PBEsol run on stannite Ag₂CoSnS₄ finished: V/N = 21 A^3/atom
mBEEF run on Pt4Ni3PdSi4 (space group I-42m) finished: density of states within about 0.4 eV of the Fermi energy = 0.170 states/eV per atom
LDA run on Al2 Mg1 Sr1 Zn1 (space group #44) finished: density of states within about 0.2 eV of the Fermi energy = 0.392 states/eV per atom
PET-OMat-S (machine-learned potential) run on MnAlSn (space group Pnma), +1.6% biaxial strain in the (001) plane, other dimensions held finished: elastic strain energy = 5.833 meV per atom, average in-plane stress (σ_xx + σ_yy)/2 (tensile > 0) = 3.927 GPa
r²SCAN run on LaCuAl2Ga (space group I4mm), +3% biaxial strain in the (001) plane, other dimensions held finished: softest optical mode frequency at q = 0 (negative if unstable) = 96.21 1/cm
r²SCAN run on CaNiRuGe2 (space group I-4m2) finished: density of states within about 0.2 eV of the Fermi energy = 0.338 states/eV per atom, Drude ħω_p (rms average over x, y and z) = 4.044 eV, ħω_p,ab = 3.722 eV, intraband plasma frequency ω_p (E ∥ c) = 4.620 eV, orientationally averaged ρλ figure of merit = 17.98 10⁻¹⁶ Ω m², basal-plane ρλ = 20.16 10⁻¹⁶ Ω m²
r²SCAN run on Ge3 La1 Ni1 (space group #107) finished: highest Γ-point phonon frequency of the simulation cell = 250.7 1/cm
PBEsol run on Al7P5As2 (space group R3m) finished: zero-frequency electronic refractive index (directional average) = 2.937, signed birefringence (n_ε − n_ω) = -0.002